Computed values

rhombohedral SnCdO3, face: (0 0 1), rich: O / r2SCAN / (001) surface energy γ for the lowest-energy termination at the oxygen-rich limit 0.70 J/m²
Ti3La4O12 [#148], face: (0 0 1), rich: O / r2SCAN / (001) surface energy γ for the lowest-energy termination at the oxygen-rich limit 0.92 J/m²